Calculated properties

Ga2S2Te [No. 109], gold dopant on a gallium site, 1 of 12 replaced / GGA-PBEsol / substitution energy: 2.81 eV
Y2Pd4CuGa3 [No. 21], silver dopant on a palladium site (site 2 of 3), 1 of 12 replaced / GGA-PBEsol (remark: doubtful: it relaxed to a cell whose proportions differ from the given one's by over 8%) / substitution energy: 1.19 eV
ScGeO [No. 129], nitrogen dopant on an oxygen site, 1 of 8 replaced / r2SCAN meta-GGA (remark: doubtful) / substitution energy: 3.78 eV
Ti2Ni2Zn3 [No. 166], cobalt dopant on a nickel site, 1 of 8 replaced / r2SCAN+rVV10 / substitution energy: 0.31 eV
MgRhF6 [No. 148], antimony dopant on a rhodium site, 1 of 4 replaced / SevenNet-0 (machine-learned potential) / substitution energy: -4.60 eV
ordered Hg0.75Zn0.25Te [No. 160], indium dopant on a zinc site, 1 of 4 replaced / SevenNet-0 (machine-learned potential) / substitution energy: 0.07 eV
Cd2HgZnS4 [No. 6], indium dopant on a mercury site, 1 of 4 replaced / HSE06 hybrid DFT / substitution energy: 0.14 eV
stannite Cu2ZnGeSe4 [No. 121], iron dopant on a copper site, 1 of 8 replaced / BEEF-vdW (remark: doubtful: it includes the strain energy of another functional's geometry) / substitution energy: 0.49 eV